Calculated properties

## α-cristobalite SiO2(101) surface with 4.9 single silanol groups per nm², band of the symmetric C-H stretch of CH3 bonded to Si (3 modes per cell) at the reacting site before the step O-SiMe3* + SiCl4 → O-SiCl3* + SiMe3Cl (earlier: SiMe3(NMe2) binds at O-H and loses NMe2 as HNMe2), A_cell = 1.6 nm²
rev-vdW-DF2 results
average length of the stretching bonds: 1.103 Å